Cd on Si's site in TiSi2 [Cmcm] (the lowest of the inequivalent sites) was studied in r²SCAN (remark: not checked against measurements), where its solution energy of Cd relative to bulk Cd and bulk Si equals 1.24 eV.
Cd on Mo's site in MoP [P-6m2] was studied in optB86b-vdW on r2SCAN geometries (remark: not checked against measurements), where its solution energy of Cd relative to bulk Cd and bulk Mo equals 3.67 eV.
Within RPBE on r2SCAN geometries, lithium replacing platinum (Li_Pt) in platinum dialuminide [Fm3̄m] (remark: not checked against measurements) is found to have a solution energy of Li relative to bulk Li and bulk Pt of 3.39 eV.
Zirconium replacing aluminum (Zr_Al) in Ni₂Al₃ [P3̄m1] (lowest of the nonequivalent sites, elemental-reference or zero-vacancy-energy bounds for the rich limits, equilibrium with other compounds disregarded) was studied in r²SCAN (remark: not checked against measurements), where its defect formation energy of dissolved Zr, Ni-rich chemical potentials, bulk Zr reference equals 0.14 eV and its defect formation energy of dissolved Zr, Al-rich chemical potentials, bulk Zr reference equals 1.21 eV.